DFT results

monoclinic Pd1 Te5 in P2/m, substitutional lead impurity at the palladium site (Pb_Pd), substitution level 1/4
functional: r2SCAN+rVV10
near-Fermi-level density of states (DOS, window half-width ≈ 0.4 eV): 0.461 states/eV per atom

tetragonal Ni1 Pt8 in I4/mmm, (1 0 0) surface, 4.1 Å thin film
functional: HSE06
near-Fermi-level density of states (DOS, window half-width ≈ 0.2 eV): 0.625 states/eV per atom
spin polarisation near the Fermi level: -45.47 %
largest local spin magnetic moment μ_spin: 1.389 Bohr magnetons

tetragonal C4 Hf1 Nb2 V1 in I4/mmm, (1 0 0) surface, 8.9 Å thin film
functional: r2SCAN
specific surface energy: 1.4 J m⁻²

orthorhombic Ge1 Rh1 Y1 in Pnma, (1 1 0) surface, 9.1 Å thin film
functional: MVS
work function φ: 3.5 eV

Ba2MgAl3Ge4 in P-4m2, neutral Ge vacancy (site 2 of 3), 30-atom cell
functional: r2SCAN
mean outward NN displacement Δr around the defect: 0.159 angstrom
maximum host-atom displacement Δr_max: 0.295 angstrom

tetragonal Ni2 Pt1 Zr2 in P4/mbm
functional: PBEsol
near-Fermi-level density of states (DOS, window half-width ≈ 0.2 eV): 0.694 states/eV per atom
G_Hill: 65.39 GPa
VRH-averaged elastic modulus E: 175.3 GPa
C11: 271.9 GPa
C12: 143.5 GPa
C13: 153.8 GPa

hexagonal Ag1 Ca2 in P-62m, (10-10) surface, 21.2 Å thin film
functional: r2SCAN+SOC
remark: doubtful: it includes the strain energy of another functional's geometry
specific surface energy: 0.6 J m⁻²

tetragonal Cl2 Cu1 F1 Rb1 in I4/mcm, (1 0 0) surface, 10.9 Å thin film
functional: LDA
work function φ: 6.5 eV

orthorhombic B1 C1 In1 V5 in Imm2
functional: vdW-DF2
volume per atom: 13 Å³/atom

Ti2InN in R3m, (11-20) surface, 6.1 Å film
functional: HSE06
remark: doubtful: it includes the strain energy of another functional's geometry
specific surface energy: 1.8 J m⁻²

rhombohedral Co4 Ga3 Mn1 in R-3m, neutral cobalt-site vacancy (V_Co) (8-fold site), simulation box of 32 atoms
functional: MGGAC
near-Fermi-level density of states (DOS, window half-width ≈ 0.4 eV): 0.608 states/eV per atom
spin polarisation near the Fermi level: -15.90 %
largest local spin magnetic moment μ_spin: 3.615 Bohr magnetons

tetragonal Cl1 Cs1 F1 in I4/mmm, (1 1 0) surface, 12.0 Å thin film
functional: r2SCAN
conduction band minimum below the vacuum level: 2.9 eV

monoclinic Cd2 Hg2 S1 Se4 Zn1 in Cm
functional: MACE-MPA-0 (machine-learned potential)
bulk modulus B: 43 GPa

Ag2 Ca2 Ge2 La1, (11-20)-oriented film, approximately 11 Å thick, indexed in the ordered unit cell, with Cu on the outermost Ag sites
functional: PBEsol
near-Fermi-level density of states (DOS, window half-width ≈ 0.2 eV): 0.484 states/eV per atom

tetragonal Eu1 Ge3 Pt1 in I4mm
functional: PBEsol+SOC
theoretical energy band gap: 0.0 eV

TaW3Se6Te2 in Pmm2
functional: optB88-vdW
near-Fermi-level density of states (DOS, window half-width ≈ 0.4 eV): 0.265 states/eV per atom